First-principles data

Q: What does LAK on r²SCAN geometries give for an O atom (bonded to 1 In, 1 Ga and 1 Zn; 3.63 Å from the defect) at an O vacancy holding one H (charge +1; as H on metal; the missing O was bonded to 2 Ga and 1 Zn; nearest metals Ga at 1.9 Å, Zn at 2.7 Å, Ga at 3.1 Å, Zn at 3.2 Å and Ga at 3.3 Å) in low-density a-InGaZnO4 (ρ = 5.24 g/cm³) (remark: such values missed their lab check; a learned potential made the glass)?
A: The ¹⁷O quadrupole coupling constant (C_Q) is 5.79 MHz.